First-principles data

When hafnium nickel sulfide (HfNi4S4) [I-42m] (+1% isotropic strain within the (110) plane) is calculated with PBEsol+DMFT, the highest long-lived on-site d-electron moment in the paramagnetic (PM) phase is 0.562 μB, the largest instantaneous d-shell magnetic moment is 1.056 μB and the mass enhancement factor is 3.126.
We ran PBEsol+DMFT on Ti2TaAl3 intermetallic [Cmmm] (-2.4% uniaxial strain parallel to [100]) and found that its highest long-lived on-site d-electron moment in the paramagnetic (PM) phase is 0.218 μB, its largest instantaneous d-shell magnetic moment is 1.632 μB and its mass enhancement factor is 1.165.
We ran PBEsol+DMFT on Rh3Ni intermetallic [P6_3/mmc] and found that its highest long-lived on-site d-electron moment in the paramagnetic (PM) phase is 0.311 μB, its largest instantaneous d-shell magnetic moment is 1.304 μB and its mass enhancement factor is 1.491.
We ran PBEsol+DMFT on tetragonal TaRu (+1% isotropic strain within the (100) plane) and found that its highest long-lived on-site d-electron moment in the paramagnetic (PM) phase is 0.099 μB, its largest instantaneous d-shell magnetic moment is 1.504 μB and its mass enhancement factor is 1.077.
We ran PBEsol+DMFT on W2Co3PtNi2 intermetallic [Pmm2] (same cell size and shape as Fe2Co3PtNi2) and found that its highest long-lived on-site d-electron moment in the paramagnetic (PM) phase is 0.114 μB, its largest instantaneous d-shell magnetic moment is 1.448 μB and its mass enhancement factor is 1.199.
We ran PBEsol+DMFT on Ti3VCo4 intermetallic [P4/mmm] and found that its highest long-lived on-site d-electron moment in the paramagnetic (PM) phase is 0.583 μB, its largest instantaneous d-shell magnetic moment is 1.983 μB and its mass enhancement factor is 1.757.
We ran PBEsol+DMFT on calcium nickel oxide (CaNiO2) [P4/mmm] (pressure: 4 GPa) and found that its highest long-lived on-site d-electron moment in the paramagnetic (PM) phase is 1.642 μB and its largest instantaneous d-shell magnetic moment is 1.764 μB.
When Tl2MnGeTe4 [I-42m] is calculated with PBEsol+DMFT, the highest long-lived on-site d-electron moment in the paramagnetic (PM) phase is 4.804 μB and the largest instantaneous d-shell magnetic moment is 4.826 μB.
When Mn3Pt5 intermetallic [P2/m] is calculated with PBEsol+DMFT, the highest long-lived on-site d-electron moment in the paramagnetic (PM) phase is 3.829 μB and the largest instantaneous d-shell magnetic moment is 3.951 μB.
When vanadium molybdenum phosphide (VMoP2) [P6_3/mmc] (same cell size and shape as MnMoP2) is calculated with PBEsol+DMFT, the highest long-lived on-site d-electron moment in the paramagnetic (PM) phase is 0.328 μB, the largest instantaneous d-shell magnetic moment is 1.893 μB and the mass enhancement factor is 1.283.
We ran PBEsol+DMFT on MnFePdNi5 intermetallic [P4/mmm] and found that its highest long-lived on-site d-electron moment in the paramagnetic (PM) phase is 3.489 μB and its largest instantaneous d-shell magnetic moment is 3.662 μB.
When TaFeGa5 [P4/mmm] is calculated with PBEsol+DMFT, the highest long-lived on-site d-electron moment in the paramagnetic (PM) phase is 0.224 μB, the largest instantaneous d-shell magnetic moment is 1.681 μB and the mass enhancement factor is 1.160.
We ran PBEsol+DMFT on FeIr4In3 [P4/mmm] (-1.2% biaxial strain in the (001) plane) and found that its highest long-lived on-site d-electron moment in the paramagnetic (PM) phase is 2.842 μB and its largest instantaneous d-shell magnetic moment is 3.002 μB.
We ran PBEsol+DMFT on CrGa [Pm-3m] (-1.6% uniaxial strain along [111]) and found that its highest long-lived on-site d-electron moment in the paramagnetic (PM) phase is 2.802 μB and its largest instantaneous d-shell magnetic moment is 3.241 μB.
When vanadium indium germanide (V2InGe) [P4/mmm] is calculated with PBEsol+DMFT, the highest long-lived on-site d-electron moment in the paramagnetic (PM) phase is 0.360 μB, the largest instantaneous d-shell magnetic moment is 1.953 μB and the mass enhancement factor is 1.368.
We ran PBEsol+DMFT on D03 Fe3Ge and found that its highest long-lived on-site d-electron moment in the paramagnetic (PM) phase is 2.357 μB and its largest instantaneous d-shell magnetic moment is 2.612 μB.
When vanadium tantalum tungsten carbide (V2Ta3W2C7) [R3m] is calculated with PBEsol+DMFT, the highest long-lived on-site d-electron moment in the paramagnetic (PM) phase is 0.259 μB, the largest instantaneous d-shell magnetic moment is 1.778 μB and the mass enhancement factor is 1.117.
We ran PBEsol+DMFT on Ta3Ru4Cu intermetallic [Pmmm] and found that its highest long-lived on-site d-electron moment in the paramagnetic (PM) phase is 0.076 μB, its largest instantaneous d-shell magnetic moment is 1.494 μB and its mass enhancement factor is 1.087.
We ran PBEsol+DMFT on calcium chromium oxide (Ca2CrO4) [I4/mmm] and found that its highest long-lived on-site d-electron moment in the paramagnetic (PM) phase is 1.743 μB, its largest instantaneous d-shell magnetic moment is 2.282 μB and its mass enhancement factor is 3.439.
When Ru6PtPd [Fm-3m] is calculated with PBEsol+DMFT, the highest long-lived on-site d-electron moment in the paramagnetic (PM) phase is 0.179 μB, the largest instantaneous d-shell magnetic moment is 1.595 μB and the mass enhancement factor is 1.236.
When Ca3CoC4 [C2/m] is calculated with PBEsol+DMFT, the highest long-lived on-site d-electron moment in the paramagnetic (PM) phase is 0.425 μB, the largest instantaneous d-shell magnetic moment is 1.374 μB and the mass enhancement factor is 1.802.
When NbGe2O6 [P-31m] is calculated with PBEsol+DMFT, the highest long-lived on-site d-electron moment in the paramagnetic (PM) phase is 0.721 μB, the largest instantaneous d-shell magnetic moment is 1.483 μB and the mass enhancement factor is 2.549.
We ran PBEsol+DMFT on Ti3Cu4 [I4/mmm] (+1.2% biaxial strain in the (001) plane) and found that its highest long-lived on-site d-electron moment in the paramagnetic (PM) phase is 0.369 μB, its largest instantaneous d-shell magnetic moment is 1.699 μB and its mass enhancement factor is 1.331.
We ran PBEsol+DMFT on manganese titanium chloride (MnTiCl6) [R-3] (+2.25% [11-20]/[0001] shear strain) and found that its highest long-lived on-site d-electron moment in the paramagnetic (PM) phase is 4.849 μB and its largest instantaneous d-shell magnetic moment is 4.865 μB.